Simulation summary

Crystal & Space group & System & Method & Remark & Result \\
\hline
ZrSiO4 in the amorphous state & - & one Kr atom, at one cell's bottleneck, in a ring of 2 Zr, 4 Si and 6 O atoms, centred 1.66 Å from the nearest atom of the undisturbed glass, closest contact Kr to O 2.57 Å & r2SCAN+rVV10 & a learned potential made the glass; bonds of the glass change & jump distance 6.1 Å; largest shift in position of a glass atom from before to after the hop 0.7 Å; barrier height of that single hop above the higher of its two minima, at coarser numerical settings 2.75 eV; energy barrier for that single jump from its lower-energy side at coarser settings 3.03 eV \\
zinc blende boron nitride & - & Be_B-V_N complex, charge +2, atom: N with 3 B at 1.52 to 1.57 Å and 1 Be at 1.58 Å, 1.6 Å from the defect & PBEsol ΔSCF on r2SCAN geometries & such values missed their lab check & N 1s binding energy shift with respect to the pristine bulk 0.33 eV \\
monoclinic P21/c HfO2 with 6.25% cation-site Er doping and 1.56% of O sites vacant for charge compensation & - & ε_xx = ε_yy = 0% referred to the polar phase's (001) plane, this phase's own lowest-energy orientation, one SQS realization, Hf30Er2O63 & PBEsol & not checked against measurements & energy difference from the polar Pca2_1 film, E − E_film(Pca2_1) -42.3 meV per formula unit \\
gallium mononitride (GaN) & - & B_Ga-Mn_Ga complex, q = 0, point group C1 & r2SCAN & - & ⟨d(B–N)⟩ over 4 N neighbors of the defect B 1.656 Å; net integrated spin magnetization 4 μB \\
SiMe3(OMe) adsorbed on bare monoclinic ZrO2(-111) & - & molecular adsorption, coverage 0.75 nm⁻² & RPA+rSE@PBEsol//r2SCAN+rVV10 & not checked against measurements; at best metastable, as a reacted form is lower in r2SCAN+rVV10 & electronic adsorption energy ΔE_ads, exothermic negative -1.33 eV \\
hafnium(III) nitride (HfN) & Fm-3m, cubic & randomly distributed substitutional Mo on Hf sites, Hf-site fraction 24%, overall site fraction 12.0/100, no phonons, direction-averaged & LDA + Kubo-Greenwood on PBEsol geometries & the true value may be far higher, owing to localization; functionals differ widely on it & ρ_res 243 micro-ohm cm; residual electrical resistivity normalized by defect concentration 20 μΩ cm per % of sites \\
2H-MoTe2 (P63/mmc) with F on 2.08% of the Te sites (5.4×10²⁰ cm⁻³) & - & bulk layered crystal, periodic array of neutral dopants, at the undoped r2SCAN+rVV10 lattice, site symmetry m, no spin-orbit coupling & TASK on r2SCAN+rVV10 geometries & not checked against measurements & computed bandgap of the undoped material 1.085 eV \\
amorphous InGaZnO4 surface carrying 6.9 × 10¹⁴ OH/cm² & - & band of the antisymmetric deformation of CH3 bonded to C (mixed with the scissor of CH2 bonded to C and N; 4 modes per cell) at the reacting site before the step O-H* + O-SiH2(NEt2)* → (O)2SiH2* + HNEt2 (earlier: SiH2(NEt2)2 binds at O-H and loses NEt2 as HNEt2), cell covering 1.2 square nanometres & r2SCAN+rVV10 & such values missed their lab check in r2SCAN+rVV10; one small patch, and a learned potential made the glass & ω_harm (lowest mode of the band) 1464 cm⁻¹; harmonic frequency ω of the band's highest-frequency mode 1503 cm⁻¹ \\
oxygen vacancy near the HfSiO4/Si(001) interface & - & 0.9 Å into the amorphous HfSiO4 from interface 1, the upper (001) face of Si against HfSiO4, total charge +1, reaction: among the atoms of Si-H-Si, a step that breaks Si-H and forms Si-Si, O-Hf and O-H & r2SCAN & one path at one site in one model; not checked against measurements & energy of reaction (final minus initial state) -0.11 eV \\
bare Rh(111) & - & N atom (in C2H6N; bonded to 2 C, and to 2 Rh of the surface) of reacted Ta(NMe2)5 (split into C8H24N4Ta (on Rh) and C2H6N (on Rh)), coverage 1.01 per nm² & r2SCAN ΔSCF on r2SCAN+rVV10 geometries & not checked against measurements; other products may be lower & core-level N 1s binding-energy shift (relative to N bonded to 2 C and Ta in gaseous Ta(NMe2)5, a mean over 5 such atoms, after adding the adsorbate-free surface's work function) 0.69 eV; initial-state part of the N 1s shift (relative to N bonded to 2 C and Ta in gaseous Ta(NMe2)5, a mean over 5 such atoms, after adding the adsorbate-free surface's work function) 3.35 eV; final-state (screening) part of the N 1s shift (relative to N bonded to 2 C and Ta in gaseous Ta(NMe2)5, a mean over 5 such atoms, after adding the adsorbate-free surface's work function) -2.66 eV \\
alpha-aluminum(III) oxide & - & Ca_Al-F_O complex, charge -1, spin 1/2, about C1 symmetry, nucleus: O with 4 Al at 1.86 to 2.02 Å, 2.02 Å from the atom with the most spin & HSE06 & this charge is never the stable one & p-orbital spin population in the atom's PAW sphere 0.020 electrons \\
HfO2/SiO2 on (001) Si0.5Ge0.5 coherently strained to silicon & - & added P atom (bonded to 1 O at 1.66 Å, 1 Si at 2.29 Å and 1 Ge at 2.34 Å; 0.5 Å into the Si0.5Ge0.5 from the Si0.5Ge0.5/SiO2 interface at the channel's upper face) at a Si dangling bond (backed by one Ge, one O and one Si) with P in place of the Si (charge 0; 0.5 Å into the Si0.5Ge0.5 from the Si0.5Ge0.5/SiO2 interface at the channel's upper face) in a stack & PBEsol ΔSCF on HSE06 geometries & atoms' shifts narrowly missed their lab check; one small model of the interface; the alloy is an ordered stand-in & P 2p3/2 core-level energy below the Si0.5Ge0.5 valence band maximum, with one-point calibration to experiment 130.30 eV \\